According to scalar-relativistic LDA, an isolated neutral Sr–Y atom pair (lowest electronic state found, relative to the separate atoms) (remark: not checked against measurements) has an interaction energy (0.3 Å apart) of 9292.0 eV, an interaction energy (0.35 Å apart) of 6192.7 eV, an interaction energy (0.4 Å apart) of 4331.1 eV, an interaction energy (0.45 Å apart) of 3168.6 eV, an interaction energy (0.5 Å apart) of 2283.1 eV and an interaction energy (0.6 Å apart) of 1235.4 eV.
According to HSE06 ΔSCF on r²SCAN+rVV10 geometries, a surface Al atom (bonded to 3 O, and to Cl of the adsorbate; 0.4 Å above the adsorbate-free surface's top heavy atom; one of 3 alike) beside intact adsorbed HfCl4 on bare, unpassivated (0001) surface of the α polymorph of Al2O3 (coverage 0.73 per nm²) (remark: its lab check passed, but had no case like this; its calibration, in a metal, may not carry over; at best metastable, as a reacted form is lower) has a core-level Al 2p3/2 binding energy (from the vacuum level of the adsorbate-free surface, calibrated to one measured line) of 79.05 eV.
At the HSE06 on r²SCAN+rVV10 geometries level, antipolar orthorhombic (Pbca) HfO2 with Si on 6.25% of the cation sites and uncompensated vacancies on 3.12% of the O sites (stress-free, one quasi-random Hf30Si2O62 cell) (remark: not checked against measurements) shows an energy relative to the polar Pca21 phase of 6.9 meV per formula unit.
At the HSE06 ΔSCF on r²SCAN geometries level, an In atom (neighbours O at 2.11, 2.12, 2.14, 2.17 and 2.18 Å; nearest metal Zn at 3.13 Å; 3.02 Å from the defect) at interstitial H (charge +1; as a hydroxyl; nearest metals In at 2.5 Å, In at 2.7 Å, In at 2.7 Å, In at 2.7 Å and Zn at 2.7 Å) in a-InGaZnO (In:Ga:Zn = 2:2:1) (remark: not checked against measurements; a learned potential made the glass; includes a lasting rearrangement of the glass; without the cell's charged background, about 0.2 eV higher per unit of positive charge) shows a core-level In 3d binding-energy shift (relative to its element's mean in the defect-free film) of 0.12 eV.
According to HSE06 hybrid DFT, N_O in amorphous In-Ga-Zn-O (In:Ga:Zn = 3:1:1) (at an O site originally bonded to In at 2.06 Å, In at 2.06 Å, In at 2.17 Å) (remark: a learned potential made the glass; not checked against measurements, and a related check on crystals missed; one site in one model) has a reaction energy of filling the O vacancy (negative if favourable) (from ½N2, charge 0 when empty and -1 when filled, Fermi level at the conduction band minimum) of 1.28 eV and a reaction energy of filling the O vacancy (negative if favourable) (from ½N2, charge +2 when empty and -1 when filled, Fermi level at the conduction band minimum) of 0.72 eV.
According to DFT (PBEsol), (Zn, V)-codoped w-AlN with Zn on 4.17% and V on 2.08% of cation sites (stress-free, one quasi-random Al45Zn2VN48 cell, uniform polarization reversal through the layered hexagonal structure) (remark: not checked against measurements) has a switching barrier of 182.2 meV per formula unit, an energy of the reversed state relative to the start, with the dopants left in place of 1.2 meV per formula unit and a spontaneous polarization (half the charge switched along c) of 133.3 μC/cm².
According to PBEsol ΔSCF on r²SCAN+rVV10 geometries, a Cl atom (bonded to 3 Ru of the surface) of reacted SiCl4 (split into Cl3Si (on Ru) and Cl (on Ru)) on adsorbate-free Ru(0001) (coverage 0.99 per nm²) (remark: its lab check passed, but had no case like this; other products may be lower) has a core-level Cl 2p3/2 binding energy (from the Fermi level, calibrated to one measured line) of 198.93 eV.
At the transition-state theory on optB88-vdW//r²SCAN+rVV10 level, the reaction [C4H9S]* + Ru(tmm)(CO)3 → [C4H9S]Ru(tmm)(CO)2* + CO (Ru(tmm)(CO)3 = tricarbonyl(trimethylenemethane)ruthenium) at a full inhibitor layer of butanethiol (bound by BuSH → C4H9S* + ½ H2; 5.4 per nm²), less one molecule per cell, on clean platinum (111) surface (1.67 nm² cell, gas at 10 Pa) (remark: not checked against measurements; from a constrained structure, not a true saddle; the true top may be higher; with estimated vibrations) shows a log10 of the net rate per site in s⁻¹, ignoring competing reactions (150 °C) of -21.8, a log10 of the net rate per site in s⁻¹, ignoring competing reactions (250 °C) of -18.0 and a log10 of the net rate per site in s⁻¹, ignoring competing reactions (350 °C) of -15.4.
At the rev-vdW-DF2 level, Cl_ad on free-standing monolayer PdS2 (pentagonal) (remark: such values missed their lab check) shows a transition level above valence band (+1/0) of -0.22 eV, a transition level below conduction band (+1/0) of 1.51 eV and a transition level relative to the vacuum level (+1/0) of -6.00 eV.
According to DD-PBE0 on HSE06 geometries, N_C-H_i in 4H-SiC (4H polytype, charge +1, spin 1/2, on the quasi-cubic site of C, about Cs symmetry, nucleus: Si with 4 C at 1.88 to 1.89 Å, 3.99 Å from the atom with the most spin) (remark: this charge is never the stable one) has a net spin on the atom (in its Voronoi cell) of 0.014 electrons.
At the DFT-LDA level, the noncentrosymmetric orthorhombic Pca2₁ polymorph of Hf0.5Zr0.5O2 ((011) film at +3% biaxial strain, one quasi-random Hf16Zr16O64 cell, single domain, axis 1 the long one and 3 along the polarization as counted from fluorite) (remark: not checked against measurements) shows an elastic constant C11 of 278 GPa, an elastic constant C22 of 354 GPa, an elastic constant C33 of 354 GPa, an elastic constant C23 of 109 GPa, an elastic constant C13 of 73 GPa and an elastic constant C12 of 102 GPa.
According to ωB97M-V//r²SCAN+rVV10, OH on non-crystalline HfO2 with 6.7 F per nm² (coverage 0.84 per nm², intact) (remark: not checked against measurements; one small patch, and a learned potential made the glass; the surface is metastable, as it has a lower form; a bond of the surface opens) has an adsorption energy (negative if bound) of -1.47 eV.